optB88-vdW//rev-vdW-DF2 gives chd adsorbed on Ru(0001) precovered with 1.9 chd per nm² (1.59 nm² cell, chd: 1,3-cyclohexadiene) (remark: the same calculation in rev-vdW-DF2 missed its lab check on clean surfaces) an adsorption energy (negative if bound) of -1.89 eV.